First-principles data

Compound	Symmetry	System	Method	Density of states within about 0.4 eV of the Fermi level [states/eV per atom]
NbS	P-6m2	-	r²SCAN+SOC	0.584
Ti2PtSi2	P4/mbm	neutral B interstitial, 30-atom cell	optB88-vdW	0.564
Rh6CoNiAl8	I4/mmm	-	hybrid DFT (HSE06)	0.238
Nb6Mo5Al	C2/m	neutral niobium vacancy (next to 1 Al, 7 Mo and 6 Nb), 24-atom supercell	hybrid DFT (HSE06)	0.616